Computed values

Nb3Se2 in I4/mmm, #139 | DFT (PBEsol) | ω_log (with SOC): 17.8 meV | London penetration depth λ_L in the clean limit, including SOC: 55 nm | ξ_clean (incl. spin-orbit coupling): 3585 nm | λ⟨ω²⟩ with SOC: 151 meV²